{"compound": "FeO6PdRa2", "space_group": "#13", "system": "species: O2, start: crystal", "method": "r2SCAN+U", "remark": "the crystal is unstable", "energy cost of O2 loss [eV per molecule]": 0.89}
{"compound": "Ba3Mn2O8", "space_group": "R-3m", "system": "species: O2, start: crystal", "method": "r2SCAN", "energy cost of O2 loss [eV per molecule]": 2.61, "mass of O2 liberated in step 1 per unit mass of starting material [%]": 2.5}
{"compound": "Cs2MnNaO4", "space_group": "#11", "method": "r2SCAN+U", "energy cost of O2 loss [eV per molecule]": 5.59, "mass of O2 liberated in step 1 per unit mass of starting material [%]": 3.9}
{"compound": "Li2Na2O4Pb", "space_group": "#63", "method": "r2SCAN", "remark": "the crystal is unstable", "energy cost of O2 loss [eV per molecule]": 1.77}